Simulation summary

r²SCAN+rVV10 gives TiV2S7 (Pmmn) a formation energy of -1.1 eV/atom. DFT-r2SCAN gives the barium chromium sulfide BaCrS2 (P4/nmm) a calculated band gap of 0.0 eV. r²SCAN+rVV10 gives Pd2SeS (Cccm) a calculated least direct gap of 0.60 eV. DFT-r2SCAN gives the magnesium tantalum oxide Mg2TaO4 (C2221) a formation energy of -2.9 eV/atom. r²SCAN+rVV10 predicts that Ni3As2 (P-6m2) has a net magnetic moment of 0.0 μB/atom. DFT-r2SCAN predicts that HfCuAg2 (P4/nmm) (remark: the magnetic order is undecided) has a largest atomic moment of 0.26 μB, a magnetisation of 0.09 T, a size of the spin polarisation at Fermi level of 0.00 % and a lead of parallel spins over the best other order of 0.0 meV per magnetic atom. DFT-r2SCAN gives the silver iron sulfide Ag2Fe4S7 (P21) a bulk modulus of 37 GPa. DFT-r2SCAN predicts that the (100) surface of intermetallic LuNi4Sn2 (I4/mcm) (without spin polarization) has a work function of 4.0 eV. DFT-r2SCAN predicts that ScFeC (P42/mmc) has a formation energy of -0.3 eV/atom. r²SCAN+U predicts that the nickel vanadium oxide NiVO3 (Cc) has a formation energy of -1.9 eV/atom. DFT-r2SCAN gives intermetallic ZrCo2 (P63/mmc) a net magnetic moment of 0.8 μB/atom. DFT-r2SCAN predicts that intermetallic IrBeAl (I4mm) has a shear modulus of 118.2 GPa and a Young's modulus of 297 GPa.